Formula & Symmetry & Case & Functional & Remark & Result \\
\hline
amorphous Ga-Zn-O with Ga:Zn = 2:1 & - & Zn atom (bonded to 4 O; 2.54 Å from the defect) at interstitial H (charge +1; as a hydroxyl; nearest metals Zn at 2.2 Å, Zn at 2.4 Å, Zn at 2.5 Å, Ga at 2.7 Å and Zn at 2.9 Å) & HSE06 on r2SCAN geometries & such values missed their lab check; a learned potential made the glass & ⁶⁷Zn quadrupole coupling C_Q (eQV_zz/h) 23.4 MHz \\
N_O in amorphous In-Ga-Zn-O (In:Ga:Zn = 2:1:3) & - & at an O site originally bonded to Zn at 1.88 Å, Zn at 1.92 Å, In at 2.04 Å & HSE06 & a learned potential made the glass; not checked against measurements, and a related check on crystals missed; a single hole may be bound too weakly; one site in one model; includes a lasting rearrangement of the glass & (+/0) thermodynamic transition level below the conduction band edge -0.18 eV; (+/0) thermodynamic transition level above the valence band edge 2.44 eV \\
a-Ga$_2$O$_3$ & - & O atom (bonded to 3 Ga at 1.86 to 2.02 Å), defect-free, quenched sample 4 & r2SCAN with semicore states & such values missed their lab check; a learned potential made the glass & oxygen-17 quadrupolar coupling C_Q 5.87 MHz \\
GaN (P63mc) with Sn on 2.08% of the Ga sites (9.2×10²⁰ cm⁻³) & - & periodic array of neutral dopants, at the undoped r2SCAN lattice, no spin-orbit coupling & HSE06 on r2SCAN geometries & not checked against measurements & scattering potential of the dopant for conduction electrons (product of cell volume and r.m.s. matrix element, wave vector change 0.61 Å⁻¹, 1.21 eV from the band edge) 170 eV Å³ \\
YNiGe & #62 & r2SCAN structure, axes b < a < c & PBEsol + Boltzmann transport with a constant mean free path & the same calculation in r2SCAN missed its lab check & ordinary low-field Hall coefficient R$_H$ for B ∥ a at 295 K (negative for electrons) 4.24 ×10⁻¹⁰ m³/C; ordinary low-field Hall coefficient R$_H$ for B ∥ b at 295 K (negative for electrons) 0.030 ×10⁻¹⁰ m³/C; weak-field ordinary Hall constant at 295 K for a c-axis field (positive if hole-like) 2.62 ×10⁻¹⁰ m³/C; ordinary ⟨R$_H$⟩ (295 K, B → 0, orientation average) 2.30 ×10⁻¹⁰ m³/C \\
Cu (111), bare & - & reaction Zr(NMe2)4 → Zr(NMe2)3* + NMe2* (Zr(NMe2)4 = tetrakis(dimethylamido)zirconium), 0.88 nm² cell, gas at 10 Pa & transition-state theory on optB88-vdW//r2SCAN+rVV10 & r2SCAN+rVV10 missed its lab check on sticking probabilities; crowded by its periodic images & log k (base 10, k in s⁻¹) for the surface reaction from the adsorbed state at 250 °C 6.9 \\
Ta at the (11-24)[1-100] symmetric tilt grain boundary in hcp Ru & - & substituting for Ru, 3.1 solute atoms per nm² & PBEsol + Landauer transport & the same calculation in r2SCAN missed its lab check on pure metals' clean boundaries; may not be converged & added area-specific resistance vs. the undoped boundary -0.019 fΩ m²; specific resistance 0.722 fΩ m²; mean electron reflectivity 55.9 %; Landauer conductance per unit cross-sectional area 0.7733 ×10¹⁵ S/m² \\
a-In–Ga–Zn–O with cation ratio In:Ga:Zn = 3:1:1 & - & In atom (with a share of the trapped electrons; neighbours O at 2.10, 2.16, 2.27 and 2.47 Å; nearest metal Zn at 2.61 Å; 3.24 Å from the defect) at interstitial H (charge -1; as a hydroxyl; nearest metals In at 2.7 Å, In at 2.8 Å, In at 2.9 Å, In at 3.0 Å and Zn at 3.1 Å) & LAK ΔSCF on r2SCAN geometries & not checked against measurements; a learned potential made the glass; metals trap two of the electrons, and in HSE06 such forms are almost never as stable as charge +1; includes a lasting rearrangement of the glass; without the cell's charged background, about 0.2 eV higher per unit of positive charge & In 3d chemical shift in binding energy, referenced to the average of all In sites in the defect-free film -0.46 eV \\